Simulation summary

ordered YRe₂Si₀.₅Ge₀.₅C (Amm2) | GGA-PBEsol (remark: doubtful: the cell and its end members may not have kept one structure) | mixing enthalpy with respect to Cmcm YRe₂SiC and Cmcm YRe₂GeC: -0.687 meV per atom